compound	system	method	remark	electric quadrupole coupling constant C_Q of the O-17 nucleus [MHz]
a-InGaZnO4 at a low density of 4.75 g/cm³	O atom (bonded to 3 In and 1 Zn at 2.08 to 2.27 Å), pristine, quenched model 3	LAK on r2SCAN geometries	such values missed their lab check; a learned potential made the glass	1.73